First-principles data

Crystal	Case	Theory	Remark	Result
elementary step SiH2CH3* + * → CH3* + SiH2* on Si-terminated TaSi2(10-12)	-	harmonic transition-state theory on r2SCAN+rVV10//rev-vdW-DF2	the same calculation in rev-vdW-DF2 missed its lab check on barriers	log10 of the forward rate constant in s⁻¹ (200 °C) 1.6; log10 of the forward rate constant in s⁻¹ (300 °C) 3.7; log10 of the forward rate constant in s⁻¹ (400 °C) 5.1; log10 of the backward rate constant in s⁻¹ (300 °C, per site at unit coverages) 3.1
CH2CHCHO* + O* → CHCHCHO* + OH* on Cu(111)	-	rev-vdW-DF2	this method missed its lab check	activation barrier from the separately adsorbed reactants 1.01 eV
(001)-oriented monoclinic HfO2 on amorphous SiO2	Si atom (bonded to 3 O at 1.67 to 1.70 Å and 1 Hf at 2.79 Å; 1.7 Å from the defect's centre; 0.6 Å into the amorphous SiO2 from the interface) at an O vacancy (charge 0; 0.5 Å into the monoclinic HfO2 from the interface) in a stack	HSE06 ΔSCF	atoms' shifts narrowly missed their lab check; one small model of the interface; the frozen core made Si's shifts 12% too large in test molecules	core-level Si 2p binding-energy shift (relative to the mean line inside the amorphous SiO2 without the defect) -1.95 eV
a-SiO2 with 4.1 Si-CH3 groups/nm²	etch step (*O)3Si(CH3) + HF(g) + NH3(g) → (*O)3SiF + CH4(g) + NH3(g) (HF replacing CH3, with NH3 as the proton's relay), scission of the 1.85 Å bond at the Si with starting bonds Si-O 1.62, 1.64, 1.67 Å and Si-C 1.85 Å, in-plane cell area 1.45 nm²	r2SCAN+rVV10	not checked against measurements; may include the release of crowding strain; one patch of a glass that a learned potential made; one site of one small amorphous model	reaction energy (from the separated reactants to the separated products) -1.70 eV; reaction energy (from the separated reactants to the adsorbed products, before desorption) -2.13 eV; desorption energy of both gaseous products 0.43 eV